crystal, symmetry, case, functional, remark, formation enthalpy [eV]
Co2NiTa, "P4/mmm, No. 123", "neutral Ta monovacancy, 32-atom cell, from the pure elements", DFT-PBEsol, -, 4.20
La3YNi8, Cm, "neutral La vacancy (next to 1 La, 12 Ni and 3 Y), 36-atom cell, from the pure elements", r2SCAN+SOC, doubtful: it includes the strain energy of another functional's geometry, -0.12
HfN4NbTi2, "P4mm, No. 99", "neutral Ti-on-Nb antisite, 32-atom cell, from the pure elements", rev-vdW-DF2, doubtful: it includes the strain energy of another functional's geometry, -1.54
As6Ca3HfSc2, "C2/m, No. 12", "neutral Hf-on-As antisite (site 2 of 2), 36-atom cell, from the pure elements", DFT (LDA), doubtful: it includes the strain energy of another functional's geometry, 2.34
CuVZn6, "P4/mmm, No. 123", "neutral vanadium-on-Zn antisite (next to 2 Cu, 2 V and 8 Zn), 32-atom cell, from the pure elements", DFT-r2SCAN, -, 0.31
CuIn5S4Se4, P-42m, "neutral In vacancy (next to 4 Se), 28-atom cell, from the pure elements", PET-OMat-S (machine-learned potential), -, 3.01
Rh2Pt, Pnma, "neutral Rh-on-Pt antisite, 24-atom cell, Rh-rich", r2SCAN+SOC, doubtful: it includes the strain energy of another functional's geometry, -0.01
Cs4Au2AsSb, Amm2, "neutral Au-on-Sb antisite, 32-atom cell, from the pure elements", DFT-PBEsol, -, 1.82